crystal & space group & method & remark & result \\
\hline
NaInGa2S4 & I4/m & DFT-PBEsol & - & direction-averaged hole mass m_h (harmonic mean) 1.613 mₑ; maximum phonon frequency at Γ (simulation cell) 374.1 1/cm \\
RbGeSbBr6 & #149 & DFT (LDA) & doubtful & direction-averaged hole mass m_h (harmonic mean) 4.776 mₑ \\
CaMg2P2O8 & #147 & DFT-r2SCAN & doubtful & direction-averaged hole mass m_h (harmonic mean) 4.124 mₑ \\
Cs2Li2MgZnS4 & #21 & DFT-r2SCAN & doubtful & direction-averaged hole mass m_h (harmonic mean) 1.765 mₑ \\
Rb5NaS2Te & #123 & DFT-r2SCAN & doubtful & direction-averaged hole mass m_h (harmonic mean) 2.411 mₑ \\
RbBrCl2 & P63/mmc & mTASK & doubtful & direction-averaged hole mass m_h (harmonic mean) 2.901 mₑ \\
Ba2AuP & Fm-3m & DFT-r2SCAN & - & direction-averaged hole mass m_h (harmonic mean) 0.266 mₑ \\
Zr2SnS2Se4 & #156 & rVV10 & doubtful: the gap is so narrow that the bands may be inverted & direction-averaged hole mass m_h (harmonic mean) 0.281 mₑ \\
Mg2Cd2Te3S & #8 & r²SCAN+D3(BJ) & - & direction-averaged hole mass m_h (harmonic mean) 0.391 mₑ \\
Hg2Zn3SSe4 & #160 & DFT-r2SCAN & - & direction-averaged hole mass m_h (harmonic mean) 0.204 mₑ \\
Cs2Rb2Au2AsP & #6 & DFT-PBEsol & - & direction-averaged hole mass m_h (harmonic mean) 1.526 mₑ; G_Hill 6.80 GPa; modulus of elasticity (Hill average) 18.24 GPa; maximum phonon frequency at Γ (simulation cell) 298.6 1/cm; energy of mixing ΔE_mix (reference states: CsRbAuP and CsRbAuAs, both in space group Ama2) -0.010 meV per atom; ν_VRH 0.342 \\
calcium magnesium sulfide (Ca4MgS5) & #71 & DFT-PBEsol & - & direction-averaged hole mass m_h (harmonic mean) 0.485 mₑ; G_Hill 42.42 GPa; modulus of elasticity (Hill average) 104.2 GPa; ν_VRH 0.228; longitudinal wave velocity of the polycrystalline aggregate 6.708 km/s; polycrystalline transverse sound velocity 3.980 km/s \\
Pd2P4SO11 & P2 & DFT-HSE06 & - & direction-averaged hole mass m_h (harmonic mean) 5.988 mₑ \\
Cu2GeSSe2 & #36 & DFT-HSE06 & doubtful & direction-averaged hole mass m_h (harmonic mean) 0.567 mₑ \\
yttrium rhodium telluride (YRhTe) & #216 & DFT-r2SCAN & - & direction-averaged hole mass m_h (harmonic mean) 0.155 mₑ \\
Mg3BeS4 & R-3m & WC & doubtful & direction-averaged hole mass m_h (harmonic mean) 0.550 mₑ \\
strontium calcium gold phosphide (SrCaAuP) & #216 & DFT (LDA) & - & direction-averaged hole mass m_h (harmonic mean) 0.117 mₑ; G_Hill 30.71 GPa; modulus of elasticity (Hill average) 79.03 GPa; elastic stiffness constant C11 126.3 GPa; elastic stiffness constant C12 29.53 GPa \\
BAl4Sb5 & Cm & DFT-r2SCAN & - & direction-averaged hole mass m_h (harmonic mean) 0.176 mₑ \\
In2B2O4SeS & #8 & DFT-PBEsol & - & direction-averaged hole mass m_h (harmonic mean) 3.147 mₑ \\
SrCu2SiS4 & #121 & DFT-r2SCAN & - & direction-averaged hole mass m_h (harmonic mean) 0.749 mₑ \\
Ba3As5PN8O6 & #1 & DFT-PBEsol & doubtful: the cell isn't fully relaxed & direction-averaged hole mass m_h (harmonic mean) 2.091 mₑ; G_Hill 37.93 GPa; modulus of elasticity (Hill average) 96.91 GPa; maximum phonon frequency at Γ (simulation cell) 1067 1/cm; energy of mixing ΔE_mix (reference states: Ba3P6N8O6 and Ba3As6N8O6, both in space group P-3) -0.064 meV per atom; ν_VRH 0.277 \\
YCO3F & P-62m & DFT-PBEsol & - & direction-averaged hole mass m_h (harmonic mean) 1.986 mₑ; maximum phonon frequency at Γ (simulation cell) 1484 1/cm \\
SrMgO2 & P4/nmm & DFT (LDA) & - & direction-averaged hole mass m_h (harmonic mean) 1.377 mₑ \\
strontium cadmium oxide (SrCdO2) & #166 & DFT (LDA) & doubtful & direction-averaged hole mass m_h (harmonic mean) 0.945 mₑ \\
Y2ZnGeO6 & #146 & DFT-r2SCAN & doubtful & direction-averaged hole mass m_h (harmonic mean) 1.968 mₑ \\
MgGeN2 & #122 & WC & - & direction-averaged hole mass m_h (harmonic mean) 0.544 mₑ \\
Mg2CdZnO4 & P-4m2 & optPBE-vdW & doubtful & direction-averaged hole mass m_h (harmonic mean) 0.749 mₑ \\
ordered In0.5Ga0.5At3 & #5 & DFT (LDA) & - & direction-averaged hole mass m_h (harmonic mean) 0.859 mₑ; energy of mixing ΔE_mix (reference states: InAt3 and GaAt3, both in space group C2/m) 3.915 meV per atom \\
MgCd2ZnTe4 & Pmm2 & DFT-PBEsol & - & direction-averaged hole mass m_h (harmonic mean) 0.222 mₑ; G_Hill 15.11 GPa; modulus of elasticity (Hill average) 40.46 GPa; maximum phonon frequency at Γ (simulation cell) 250.0 1/cm; energy of mixing ΔE_mix (reference states: Cd3ZnTe4 and Mg3ZnTe4, both in space group Pmm2) 0.300 meV per atom; ν_VRH 0.338 \\
ordered Ba0.5Sr0.5C2 & #2 & DFT-r2SCAN & doubtful & direction-averaged hole mass m_h (harmonic mean) 4.190 mₑ \\
Hf2N2Se & #194 & DFT (LDA) & - & direction-averaged hole mass m_h (harmonic mean) 0.390 mₑ \\
calcium lead oxide (Ca3PbO5) & #215 & r²SCAN+rVV10 & - & direction-averaged hole mass m_h (harmonic mean) 1.715 mₑ \\